At the GGA-PBE level, a neutral gallium-on-carbon antisite (GaC) in Ti4GaC2Bi (P-6m2) (simulation box of 32 atoms) shows an electronic DOS in a window of about ±0.4 eV centered on the Fermi energy of 0.566 states/eV per atom.
At the GGA-PBE level, a neutral vacant indium site (VIn) (next to 6 In and 6 Ti) in zirconium titanium indium nitride (ZrTiInN) (P-6m2) (simulation box of 32 atoms) shows an electronic DOS in a window of about ±0.4 eV centered on the Fermi energy of 0.576 states/eV per atom.
At the GGA-PBEsol level, zinc replacing aluminum (ZnAl) in Ti-Nb-Ru-Al compound TiNbRu4Al2 (R-3m) (1 in every 8 substituted) (remark: doubtful) shows an electronic DOS in a window of about ±0.4 eV centered on the Fermi energy of 0.534 states/eV per atom.
According to LDA, calcium lanthanum silicide (Ca3LaSi8) (P-4m2) has an electronic DOS in a window of about ±0.4 eV centered on the Fermi energy of 0.309 states/eV per atom.
At the PBE+D3(BJ) level, antimony replacing selenium (SbSe) (site 3 of 3) in Nb2Mo2S5Se3 (P3m1) (11.1% Sb-doped) shows an electronic DOS in a window of about ±0.4 eV centered on the Fermi energy of 0.415 states/eV per atom.
At the LAK level, a neutral silicon-on-tungsten antisite (SiW) in tantalum tungsten silicide (TaW2Si6) (Fmmm) (simulation box of 27 atoms) shows an electronic DOS in a window of about ±0.4 eV centered on the Fermi energy of 0.238 states/eV per atom.
At the GGA-PBEsol level, palladium replacing platinum (PdPt) in PtAsCu6 (Fm-3m) (1 in every 4 substituted) shows an electronic DOS in a window of about ±0.4 eV centered on the Fermi energy of 0.338 states/eV per atom.
According to GGA-PBE, ZnSe (Fm-3m) (remark: doubtful) has an electronic DOS in a window of about ±0.4 eV centered on the Fermi energy of 0.247 states/eV per atom.